Compound  Case  Method  Remark  Result
Zn0.8125Cd0.1875S0.25Se0.75–Si1−xGex (x = 0.875) heterointerface, coherently strained to (110)-oriented GaAs  -  HSE06 + SOC  this method failed a lab check: barrier for electrons  conduction band lineup (second layer measured from the first layer) 0.068 eV
R3m GeTe(11-20) on P21/m TiS3(001)  -  r²SCAN+rVV10  -  work of separation 0.31 J/m2; shortest nearest-neighbor distance across the interface 3.36 Å; interfacial dipole -0.29 eV
I4/mcm Ta2Ni(110) on F-43m CdSe(110)  -  r²SCAN+rVV10 with HSE06 band edges  this method failed a lab check: a barrier's change between two metals on one substrate  barrier height ΦBn -0.22 eV; barrier height ΦBp 1.61 eV
Fd-3m Pd13Te3(100) on Fm-3m ScAs(100)  -  r²SCAN+rVV10  -  work of separation 2.18 J/m2; shortest nearest-neighbor distance across the interface 2.49 Å; contact potential difference V_CPD 0.50 eV
crystalline PdTa on an amorphous Al2O3 substrate, interfacial oxygen 7 nm⁻²  -  r2SCAN  a learned potential made the glass  vacuum work function of the electrode cleaved from the insulator 5.478 eV; W_sep (unrelaxed) 2.133 J/m2
TiPt3/InAlAs2(110) contact  -  r2SCAN  -  interface energy per unit area 0.58 J/m2
Ga(010) on a rutile-structured ZnF2(110) substrate  -  r²SCAN+rVV10  -  interfacial distance 1.68 Å
Si impurity on the Ge site at the Al(001)/Ge(001) interface  1.55 x 10^14 cm^-2  r2SCAN  an idealized interface; this method failed its lab check  relative energy E_rel on an interior Ge lattice site (main interface site taken as zero) -0.02 eV; energy change on moving the solute from the main interface site to a substitutional site in the 6th Ge atomic layer -0.02 eV; energy for Ge-site substitution in the third atomic layer of Ge with respect to the main interfacial site 0.00 eV; E(Ge site, 2nd atomic layer of Ge) − E(main interface site) 0.06 eV; relative energy when substituting for Ge in the first Ge atomic layer (main interface site = 0) 0.02 eV; relative energy E_rel on an interior Al lattice site (main interface site taken as zero) 0.53 eV
MgSe/In0.4375Al0.0625Ga0.5As on GaAs0.4375Sb0.5625(110)  -  HSE06 + SOC  -  valence band lineup (first layer measured from the second layer) -1.896 eV; calculated Eg(first layer) 3.538 eV; calculated Eg(second layer) 0.662 eV
Fm-3m ZrN(100) on Pbcn AlTaO4(010)  -  r²SCAN+rVV10  this method failed a lab check: work of separation  work of separation 2.03 J/m2
In_Ge or In_Si at the Ge/Si0.25Ge0.75(001) heterointerface  1.59 x 10^14 cm^-2  r2SCAN  the alloy is an ordered stand-in  bulk-to-interface segregation energy ΔE_seg (Si0.25Ge0.75 bulk reference) -0.11 eV; ΔE_seg (bulk Ge → interface) 0.02 eV; partition energy ΔE (in Ge − in Si0.25Ge0.75) -0.13 eV
tetragonal Nd2O2Te(101)/orthorhombic Pb3O4(110) interface  -  r²SCAN+rVV10 with HSE06 band edges  4f levels left out  valence band lineup (film measured from the substrate) 1.48 eV; conduction band lineup (film measured from the substrate) 1.91 eV
tetragonal CdSnAs2(100) covered by α-Pt2Si(100)  -  r²SCAN+rVV10 with HSE06 band edges  this method failed a lab check: a barrier's change between two metals on one substrate  barrier height ΦBn -0.16 eV; barrier height ΦBp 0.35 eV
crystalline Ti3HfN4 on an amorphous ZrO2 substrate  -  r2SCAN  a learned potential made the glass; this method failed its lab check  WF_eff 3.684 eV
film of cubic ZrIr3(110) on tetragonal CuAlS2(101)  -  r²SCAN+rVV10  -  shortest nearest-neighbor distance across the interface 2.21 Å; interfacial dipole -0.69 eV
cubic ZnAl2O4(100)/tetragonal Ba2ZnN2(001) interface  -  r²SCAN+rVV10 with HSE06 band edges  -  valence band lineup (film measured from the substrate) -4.91 eV; conduction band lineup (film measured from the substrate) -0.05 eV